Computed values

Formula, Symmetry, System, Theory, Remark, Result
ZrB2, No. 191, interstitial silver diffusion, RPBE on r2SCAN geometries, not checked against measurements; a lower path may be missing, "migration barrier within the (001) plane 3.85 eV; upper-bound activation energy for migration in three dimensions 3.97 eV; migration barrier for purely interstitial diffusion, without occupying a host lattice site 0.19 eV"
the reaction Al(N(CH3)2)(Cp)* → Al(Cp)* + N(CH3)2* on Al/Cu-terminated η2-CuAl(001) (axes b < c < a), -, -, rev-vdW-DF2, this method puts whole depositions too far uphill, ΔE_rxn (species adsorbed separately) 0.59 eV
atomic O adsorbed on Si-terminated NbSi2(10-12) precovered with 13.7 Si per nm², -, 1.53 nm² cell, RPBE//rev-vdW-DF2, the same calculation in rev-vdW-DF2 missed its lab check on clean surfaces; the surface itself rearranges; the layer has a lower arrangement that the search missed, shift in adsorption energy vs. the clean surface (positive if weaker) 0.04 eV
amorphous In-Ga-Zn oxide (In:Ga:Zn = 1:3:6), -, "Zn atom (bonded to 4 O; 2.34 Å from the defect) at an O vacancy holding one H (charge -1; as H on metal; the missing O was bonded to 1 In, 1 Ga and 2 Zn; nearest metals Zn at 1.9 Å, Zn at 2.0 Å, Ga at 2.0 Å, In at 2.2 Å and Zn at 2.8 Å)", DFT-r2SCAN, "not checked against measurements; a learned potential made the glass; it may ionize in a larger cell; metals trap two of the electrons, and in HSE06 such forms are almost never as stable as charge +1; without the cell's charged background, about 0.2 eV higher per unit of positive charge; with the core hole its sign may differ", "Zn 1s binding energy shift in the initial-state approximation, relative to the Zn mean in the pristine film 0.28 eV; initial-state zinc 1s core-electron binding energy minus that of the same atom without the defect -0.04 eV"
O interstitial near where HfO2 meets the (0001) face of GaN, -, "3.5 Å into a-HfO2 from interface 1, Ga-face GaN(0001)/a-HfO2, bonded to 3 Hf + 1 O for q = 0, to 4 Hf for q = -2", HISS, one site in one model; includes a wider rearrangement of the stack; not converged with the cell's size; the same calculation in HSE06 missed its lab check, "effective correlation energy U (negative for negative-U behavior), charge state -1 -1.48 eV"
"bare θ-TaN(0001), ending in Ta", -, "surface Ta atom (bonded to H and 3 N; level with the adsorbate-free surface's top heavy atom) beside reacted acetic acid (split into C2H3O (on Ta), O (on Ta) and H (on Ta)), coverage = 1.12/nm2", r2SCAN ΔSCF on r2SCAN+rVV10 geometries, "its lab check passed, but had no case like this; the surface is metastable, as it has a lower form; its calibration, in a metal, may not carry over; other products may be lower", "EB(Ta 4f7/2) (EF = 0, calibrated to one experimental line) 22.73 eV"
2H-AlN, -, "Ga_Al-O_N complex, charge 0, spin 1/2, about Cs symmetry, nucleus: Al with 4 N at 1.87 to 1.90 Å, 3.09 Å from the atom with the most spin, mean of 2 alike", DFT-HSE06, this charge is never the stable one; the isotropic part lacks core polarization, aluminum-27 A-tensor principal value closest to zero 17.4 MHz; intermediate-magnitude principal value of the ²⁷Al hyperfine tensor 17.7 MHz; largest-magnitude principal value of the ²⁷Al hyperfine tensor 20.5 MHz
amorphous InGaZnO4 with 6.9 OH per nm², -, "band of the antisymmetric C-H stretch of CH2 bonded to C and N (2 modes per cell) at the reacting site before the step O-H* + O-SiH2(NEt2)* → (O)2SiH2* + HNEt2 (earlier: SiH2(NEt2)2 binds at O-H and loses NEt2 as HNEt2), 1.2 nm² cell", DFT-PBEsol, "not checked against measurements; one small patch, and a learned potential made the glass", IR intensity per cell from the dynamic dipole normal to the surface 5.4 km/mol
"β-Ga2O3(010), hydroxylated, terminal OH 5.8 nm⁻², bridging OH 5.8 nm⁻²", -, "reaction OH* + MeOH → OMe* + H2O (surface group's replacement), lateral cell area of 1.37 nm²", r2SCAN+rVV10, -, "qB(reacting Ga, TS) 2.03 e; qB(reacting H, TS) 0.63 e"
"La,Mo-codoped polar orthorhombic Hf0.5Zr0.5O2 (Pca2₁) with 12.5% La and 6.25% Mo on the cation sites", -, "fully relaxed, single Hf13Zr13La4Mo2O64 SQS", r2SCAN+rVV10, -, "⟨ε^S⟩, static relative permittivity 28.2; static dielectric constant along the long a axis at fixed strain 21.8; static dielectric constant along b at fixed strain 31.5; low-frequency dielectric constant along [001], the polar axis, at constant strain 31.2"
wurtzite ZnO containing 4.17 at.% manganese relative to total cations, -, "stress-free, Zn46Mn2O48 SQS supercell, one configuration, monodomain", DFT-HSE06, not checked against measurements, "e33 1.16 C/m²; e31 -0.57 C/m²; e15 -0.43 C/m²; clamped-film piezoelectric coefficient e31,f -1.13 C/m²"
"single hydrogen atom at an oxygen vacancy site in amorphous In-Sn-Zn oxide, cation ratio In:Sn:Zn = 1:1:1", -, -, DFT-r2SCAN, a learned potential made the glass; not checked against measurements, "standard deviation over vacancy sites of the energy change per H on trapping H from H2 gas, charge 0 for the empty and +1 for the filled vacancy, Fermi level at the conduction band minimum (CBM) 0.37 eV; standard deviation over vacancy sites of the energy change per H on trapping H from H2 gas, charge +2 for the empty and +1 for the filled vacancy, Fermi level at the conduction band minimum (CBM) 0.45 eV"
amorphous In-Ga-Zn oxide (In:Ga:Zn = 1:4:1), -, "O atom (bonded to 3 Ga; 3.84 Å from the defect) at interstitial H (charge -1; as H on metal; nearest metals In at 1.7 Å, Ga at 2.6 Å, In at 2.7 Å, Ga at 2.8 Å and Zn at 2.8 Å)", LAK on r2SCAN geometries, such values missed their lab check; a learned potential made the glass; usually not the lowest form at this charge, ¹⁷O quadrupole coupling constant (C_Q) 5.36 MHz
gaseous Sn(Me-amd)2, -, "name: bis(N,N'-dimethylacetamidinato)tin", binary-encounter-Bethe (BEB) theory on Hartree-Fock orbitals with an ωB97M-V threshold, this method missed its lab check, maximum total electron ionization cross section σ_max 32.8 Å²
isolated Pd adatom at the A step of stepped Pt(111) (square microfacet), -, -, transition-state theory on PBEsol, the same calculation in r2SCAN+rVV10 missed its lab check on barriers, k_edge per path for hopping along the step foot (T = 25 °C) 8.1 s⁻¹; k_edge per path for hopping along the step foot (T = 100 °C) 1900 s⁻¹; k_edge per path for hopping along the step foot (T = 250 °C) 920000 s⁻¹; k_edge per path for hopping along the step foot (T = 400 °C) 2.9e+07 s⁻¹
N atom on the mixed Al/Co-terminated CoAl(110) surface bearing 5.5 Al(CH3)/nm², -, lateral cell area: 0.91 nm², rev-vdW-DF2, -, minimum adsorbate–surface N–Co distance 1.76 Å; minimum adsorbate–surface N–Al distance 1.99 Å
pristine molybdenum (110) substrate, -, "surface Mo atom (bonded to 10 Mo, and to 2 C of the adsorbate; 0.1 Å above the adsorbate-free surface's top heavy atom; one of 2 alike) beside intact adsorbed C2H2, coverage = 0.89/nm2", r2SCAN ΔSCF on r2SCAN+rVV10 geometries, -, "EB(Mo 3d5/2) (EF = 0, calibrated to one experimental line) 227.87 eV; Mo 3d5/2 core-level shift with respect to the substrate line -0.02 eV; Mo 3d5/2 CLS in the initial-state approximation, relative to the substrate peak 0.12 eV; Mo 3d5/2 XPS shift due to final-state effects, measured from the substrate's own peak -0.14 eV"
GaN:Hg (P6₃mc) with [Hg] = 6.1×10²⁰ cm⁻³ (1.39% of Ga sites), -, "periodic charge-neutral doping, pristine r2SCAN lattice constants, SOC not included", LAK on r2SCAN geometries, not checked against measurements; its carriers are neither clearly free nor bound; the valence band edge is ill-defined, calculated mean energy of the minority-spin in-gap impurity band above the valence band maximum 0.17 eV; calculated lowest energy of the in-gap impurity band in the minority-spin channel with respect to the valence band edge 0.09 eV; calculated highest energy of the dopant-induced gap band in the minority spin channel with respect to the VBM 0.26 eV; percentage occupancy of the spin-down (minority) impurity band in the gap 51 %; projection of the spin-down (minority) in-gap impurity band onto the Hg atom 15 %; degree of localisation of the minority-spin in-gap impurity band on the atoms neighbouring Hg 40 %
low-cristobalite SiO2(101) with 4.9 single silanol groups per square nanometre, -, "reaction O-Ni(C5H5)* + H2O + H2O → O-Ni(OH)* + CpH + H2O (co-reactant's ligand exchange; following O-H* + NiCp2 → O-Ni(C5H5)* + CpH; the grafted Ni is bonded to one O of the surface), lateral cell area of 1.63 nm²", transition-state theory on r2SCAN+rVV10, this method missed its lab check on barriers; a higher saddle may lie on the way; a spin crossing wasn't calculated; the path was followed in a higher electronic state; the products lie above the transition state, "lg(k/s⁻¹), adsorbed state → TS, at 100 °C -10.7; lg(k/s⁻¹), adsorbed state → TS, at 200 °C -6.0; lg(k/s⁻¹), adsorbed state → TS, at 300 °C -2.9; lg(k/s⁻¹), adsorbed state → TS, at 400 °C -0.7"
pristine Ru(0001) slab, -, "band of the Ru-W stretch of W bonded to four F and three Ru (mixed with the Ru-F stretch of F bonded to Ru and W; one mode per cell) at the reacting site after the step WF5* → WF4* + F* (earlier: WF6 dissociates at its bond to F), A_cell = 1.0 nm²", DFT-PBEsol, such values missed their lab check in r2SCAN+rVV10; the product may have lower forms, harmonic wavenumber 293 cm-1
gaseous MoCp2(OMe)2, -, name: bis(cyclopentadienyl)dimethoxomolybdenum, G0W0@ωB97X-D3(BJ)//ωB97X-D3(BJ), not checked against measurements, "vertical ionization energy from occupied level 19 (counted from the HOMO, degenerate levels as one) 20.2 eV; vertical ionization energy from occupied level 20 (counted from the HOMO, degenerate levels as one) 20.8 eV; vertical ionization energy from occupied level 21 (counted from the HOMO, degenerate levels as one) 22.8 eV; vertical ionization energy from occupied level 22 (counted from the HOMO, degenerate levels as one) 27.2 eV; vertical ionization energy from occupied level 23 (counted from the HOMO, degenerate levels as one) 28.1 eV; vertical ionization energy from occupied level 24 (counted from the HOMO, degenerate levels as one) 28.7 eV"
gas-phase dissociation SeCl(OtBu)⁺ → SeCl + OtBu⁺ (rearranged), -, -, ωB97M-V//ωB97X-D3(BJ), not checked against measurements; the ion is at best metastable, ΔE_diss(0 K) -0.19 eV
diamond cubic Si, No. 227, "Se_Si-Te_Si complex, total spin moment of 0 μB in the +2 charge state and 1 μB in the +1 charge state", DFT-r2SCAN, this method missed its lab check, E(2+/1+) - E_VBM 0.43 eV; E_CBM - E(2+/1+) 0.35 eV
gaseous pyridazine, -, -, binary-encounter-Bethe (BEB) theory on G0W0 levels//ωB97X-D3(BJ), not checked against measurements, "σ_ion (total, electron impact, 70 eV) 12.4 Å²; σ_ion (total, electron impact, 100 eV) 12.2 Å²; σ_ion (total, electron impact, 200 eV) 9.85 Å²; σ_ion (total, electron impact, 500 eV) 5.86 Å²; σ_ion (total, electron impact, 1000 eV) 3.57 Å²"